Simulation summary

Calculations on the (011) facet of manganese iron carbide (Mn₂FeC) (space group P2₁/c) with r2SCAN yield a work function of 4.16 eV.
With r2SCAN, we obtain for the (102) facet of Co₃P (tricobalt phosphide) (space group P4/nmm) a work function of 4.26 eV.